DFT results

We ran r2SCAN+U on CoAg2SrF8 (P1) and found that its net magnetic moment μ is 0.0 μ_B/atom.

We ran r2SCAN+U on Cr2Mn3Ca2Ba7O20 (C2/m) and found that its net magnetic moment μ is 0.0 μ_B/atom.

We ran r2SCAN+U on K2FeTeO6 (R-3m) and found that its net magnetic moment μ is 0.0 μ_B/atom.

We ran DFT-r2SCAN on MnPdAu (Cm) and found that its net magnetic moment μ is 0.0 μ_B/atom.

When Co3Ti2Zr (P4/mmm) is calculated with DFT-r2SCAN, the net magnetic moment μ is 0.5 μ_B/atom.

We ran r2SCAN+U on Fe3O4 (P2_1) and found that its net magnetic moment μ is 0.7 μ_B/atom. In the lab, Fe3O4 (Fd-3m) shows a saturation moment per atom of 0.571 μB (0 K).

When Y2MoMnSi2C (Cm) is calculated with DFT-r2SCAN, the net magnetic moment μ is 0.0 μ_B/atom.

When CoFe6 (C2/m) is calculated with DFT-r2SCAN, the net magnetic moment μ is 2.5 μ_B/atom.

We ran r2SCAN+rVV10 on Cs4LaCe3S8 (R-3m) and found that its net magnetic moment μ is 0.2 μ_B/atom.

When U2Li3NaSe6 (C2/m) is calculated with DFT-r2SCAN, the net magnetic moment μ is 0.3 μ_B/atom.

We ran r2SCAN+rVV10 on NpOCl2 (Immm) and found that its net magnetic moment μ is 0.0 μ_B/atom.

When RhRu4FeSc2B2 (P4/mbm) is calculated with DFT-r2SCAN, the net magnetic moment μ is 0.0 μ_B/atom.